First-principles data

r²SCAN with a full core hole gives an O atom (neighbours Ga at 1.96 Å (which has 5 O), Zn at 1.97 Å (4 O), In at 2.11 Å (6 O), In at 2.23 Å (6 O)) in a-InGaZnO4 (quenched structure 2, no defects, broadening of 1 eV, energy axis shifted so the ZnO peak matches experiment) (remark: not checked against measurements; a learned potential made the glass) a σ_peak (O K-edge absorption, 1st of 2 peaks) of 1.21 Mb and an O K-edge absorption cross section at the 2nd of 2 peaks of 0.78 Mb.